{"formula": "MgZn intermetallic", "sg": "Cmcm", "xc": "LDA", "D(E) averaged from about 0.2 eV below to about 0.2 eV above EF [states/eV per atom]": 0.305, "avg. Fermi velocity vF [10⁵ m/s]": 9.981}
{"formula": "ZrTaRu2 intermetallic", "sg": "P4/mmm", "xc": "HSE06", "D(E) averaged from about 0.2 eV below to about 0.2 eV above EF [states/eV per atom]": 0.447}
{"formula": "LaMgNi2Ga2", "sg": "P-3m1", "xc": "PBEsol", "D(E) averaged from about 0.2 eV below to about 0.2 eV above EF [states/eV per atom]": 0.619, "G_VRH [GPa]": 39.93, "polycrystalline Young's modulus (Hill) [GPa]": 104.6, "c11 [GPa]": 172.8, "c12 [GPa]": 64.33, "c13 [GPa]": 54.82}
{"formula": "Au6In intermetallic", "sg": "P4/mmm", "xc": "HISS+SOC", "D(E) averaged from about 0.2 eV below to about 0.2 eV above EF [states/eV per atom]": 0.247}
{"formula": "Hf2Zr2O", "sg": "P4/mmm", "xc": "HISS", "D(E) averaged from about 0.2 eV below to about 0.2 eV above EF [states/eV per atom]": 0.490}
{"formula": "NbIrCo", "sg": "P63/mmc", "case": "at 8 GPa", "xc": "r2SCAN", "D(E) averaged from about 0.2 eV below to about 0.2 eV above EF [states/eV per atom]": 0.714}
{"formula": "AgCuPbSe4Zn", "sg": "I-4", "xc": "LAK", "D(E) averaged from about 0.2 eV below to about 0.2 eV above EF [states/eV per atom]": 0.218}
{"formula": "V2PtS4Se2", "sg": "P3m1", "xc": "r2SCAN+rVV10", "D(E) averaged from about 0.2 eV below to about 0.2 eV above EF [states/eV per atom]": 0.407, "spin polarisation of the electronic states near the Fermi level [%]": 78.30, "largest local spin magnetic moment μ_spin [μ_B]": 1.325}
{"formula": "SrCu2Ga3 intermetallic", "sg": "P6/mmm", "xc": "PBEsol", "D(E) averaged from about 0.2 eV below to about 0.2 eV above EF [states/eV per atom]": 0.282, "G_VRH [GPa]": 50.57, "polycrystalline Young's modulus (Hill) [GPa]": 125.4, "c11 [GPa]": 131.6, "c12 [GPa]": 46.88, "c13 [GPa]": 49.27}
{"formula": "WMoPt2 intermetallic", "sg": "Cmmm", "xc": "LDA", "D(E) averaged from about 0.2 eV below to about 0.2 eV above EF [states/eV per atom]": 0.786, "avg. Fermi velocity vF [10⁵ m/s]": 3.973}
{"formula": "Fe3GaAl2 intermetallic", "sg": "P4/mmm", "case": "-1.2% equibiaxial strain in (001)", "xc": "PBEsol+SOC", "D(E) averaged from about 0.2 eV below to about 0.2 eV above EF [states/eV per atom]": 1.076, "largest local spin magnetic moment μ_spin [μ_B]": 0.773, "magnitude of the largest atomic orbital magnetic moment [μ_B]": 0.041}
{"formula": "MoAl4 intermetallic", "sg": "I4/m", "xc": "HSE06", "D(E) averaged from about 0.2 eV below to about 0.2 eV above EF [states/eV per atom]": 0.386}
{"formula": "Ti3Cu4Si2 (titanium copper silicide)", "sg": "P-62m", "xc": "r2SCAN", "D(E) averaged from about 0.2 eV below to about 0.2 eV above EF [states/eV per atom]": 0.433}
{"formula": "La2AgCu3 intermetallic", "sg": "Pmm2", "xc": "PBEsol", "D(E) averaged from about 0.2 eV below to about 0.2 eV above EF [states/eV per atom]": 0.645, "G_VRH [GPa]": 19.28, "polycrystalline Young's modulus (Hill) [GPa]": 53.13, "orientationally averaged unscreened plasma frequency [eV]": 4.684, "ρ0λ averaged over transport directions [10⁻¹⁶ Ω m²]": 12.69, "VRH Poisson's ratio": 0.378}
{"formula": "Ti3Fe2Zn intermetallic", "sg": "P4/mmm", "xc": "rMS-RPBEl", "D(E) averaged from about 0.2 eV below to about 0.2 eV above EF [states/eV per atom]": 0.361}
{"formula": "WReTe4 (tungsten rhenium telluride)", "sg": "R3m", "xc": "LDA", "D(E) averaged from about 0.2 eV below to about 0.2 eV above EF [states/eV per atom]": 0.638}
{"formula": "Mn3Pb intermetallic", "sg": "Fm-3m", "case": "in the unit cell of Mn3Ge", "xc": "r2SCAN", "D(E) averaged from about 0.2 eV below to about 0.2 eV above EF [states/eV per atom]": 0.583, "avg. Fermi velocity vF [10⁵ m/s]": 2.899, "spin polarisation of the electronic states near the Fermi level [%]": 48.00, "largest local spin magnetic moment μ_spin [μ_B]": 3.052}
{"formula": "TaNb3Mo2C3 (tantalum niobium molybdenum carbide)", "sg": "P3m1", "xc": "HSE06", "D(E) averaged from about 0.2 eV below to about 0.2 eV above EF [states/eV per atom]": 0.317}
{"formula": "Ag5Sn intermetallic", "sg": "R32", "case": "+3.6% equibiaxial strain in (10-10)", "xc": "WC", "D(E) averaged from about 0.2 eV below to about 0.2 eV above EF [states/eV per atom]": 0.261}
{"formula": "Zr2N (zirconium nitride)", "sg": "I41/amd", "case": "+1.5% equibiaxial strain in (001)", "xc": "HSE06", "D(E) averaged from about 0.2 eV below to about 0.2 eV above EF [states/eV per atom]": 0.334, "strain energy [meV per atom]": 8.717, "mean in-plane normal stress in the tension-positive convention [GPa]": 5.502}
{"formula": "HfCr2N (hafnium chromium nitride)", "sg": "P4/nmm", "case": "in the unit cell of HfV2N", "xc": "optB88-vdW", "D(E) averaged from about 0.2 eV below to about 0.2 eV above EF [states/eV per atom]": 0.662}
{"formula": "IrIn6 intermetallic", "sg": "P4/mmm", "case": "+3% equibiaxial strain in (110)", "xc": "LDA (VWN)", "D(E) averaged from about 0.2 eV below to about 0.2 eV above EF [states/eV per atom]": 0.488}
{"formula": "SrPdZnGa intermetallic", "sg": "R3m", "xc": "r2SCAN", "D(E) averaged from about 0.2 eV below to about 0.2 eV above EF [states/eV per atom]": 0.453, "avg. Fermi velocity vF [10⁵ m/s]": 5.371, "orientationally averaged unscreened plasma frequency [eV]": 4.716, "bare in-plane plasma frequency ωp,ab [eV]": 5.629, "ħω_p,c [eV]": 1.835, "ρ0λ averaged over transport directions [10⁻¹⁶ Ω m²]": 17.88}
{"formula": "Sc2GaAl intermetallic", "sg": "Pmma", "xc": "MS2", "D(E) averaged from about 0.2 eV below to about 0.2 eV above EF [states/eV per atom]": 0.417}
{"formula": "V2WB6", "sg": "R-3m", "xc": "AM05", "D(E) averaged from about 0.2 eV below to about 0.2 eV above EF [states/eV per atom]": 0.451}
{"formula": "TiN", "sg": "P63/mmc", "case": "started as wurtzite", "xc": "r2SCAN", "D(E) averaged from about 0.2 eV below to about 0.2 eV above EF [states/eV per atom]": 0.479, "avg. Fermi velocity vF [10⁵ m/s]": 4.942, "orientationally averaged unscreened plasma frequency [eV]": 5.617, "bare in-plane plasma frequency ωp,ab [eV]": 5.263, "ħω_p,c [eV]": 6.264, "ρ0λ averaged over transport directions [10⁻¹⁶ Ω m²]": 8.620, "measured": "TiN (Fm-3m): plasma energy = 7 eV"}
{"formula": "Al2AsIn3N4", "sg": "R3m", "case": "-3% equibiaxial strain in (10-10)", "xc": "PBEsol", "D(E) averaged from about 0.2 eV below to about 0.2 eV above EF [states/eV per atom]": 0.058, "strain energy [meV per atom]": 19.35, "mean in-plane normal stress in the tension-positive convention [GPa]": -6.383}
{"formula": "MoNi5 intermetallic", "sg": "Cmmm", "xc": "HSEsol", "D(E) averaged from about 0.2 eV below to about 0.2 eV above EF [states/eV per atom]": 0.440}
{"formula": "YRhIn2", "sg": "Cmcm", "xc": "r2SCAN+SOC", "remark": "doubtful", "D(E) averaged from about 0.2 eV below to about 0.2 eV above EF [states/eV per atom]": 0.508}
{"formula": "NiPSi", "sg": "F-43m", "xc": "r2SCAN+rVV10", "D(E) averaged from about 0.2 eV below to about 0.2 eV above EF [states/eV per atom]": 0.518, "avg. Fermi velocity vF [10⁵ m/s]": 5.755, "orientationally averaged unscreened plasma frequency [eV]": 6.107, "ρ0λ averaged over transport directions [10⁻¹⁶ Ω m²]": 8.538}
{"formula": "NbNi2 intermetallic", "sg": "Cmcm", "xc": "HSE06", "D(E) averaged from about 0.2 eV below to about 0.2 eV above EF [states/eV per atom]": 0.370}
{"formula": "V3C2N", "sg": "Immm", "case": "+1.5% biaxial strain in the (001) plane", "xc": "MS-PBEl", "D(E) averaged from about 0.2 eV below to about 0.2 eV above EF [states/eV per atom]": 0.626}